Computed values

## amorphous InZnO_x (In/Zn = 2/1), O atom (bonded to 4 In; 2.95 Å from the defect) at an O vacancy with one H 2.5 Å away (charge -1; as H on metal; the missing O was bonded to 4 In; the metals nearest to the vacant site are In at 1.6 Å, In at 1.9 Å, In at 2.4 Å, In at 2.6 Å and Zn at 3.6 Å)
HSE06 on r2SCAN geometries results
remark: such values missed their lab check; a learned potential made the glass; it may ionize in a larger cell; metals trap two of the electrons, and in HSE06 such forms are almost never as stable as charge +1
quadrupole coupling C_Q of ¹⁷O: -2.62 MHz

## amorphous GaZnO_x (Ga/Zn = 5/1), O atom (bonded to 3 Ga; 2.62 Å from the defect) at an O vacancy (charge +2; the missing O was bonded to 3 Ga; nearest metals Ga at 2.3 Å, Ga at 2.3 Å, Ga at 2.9 Å, Ga at 3.0 Å and Zn at 3.3 Å)
HSE06 on r2SCAN geometries results
remark: such values missed their lab check; a learned potential made the glass; includes a lasting rearrangement of the glass
quadrupole coupling C_Q of ¹⁷O: 5.60 MHz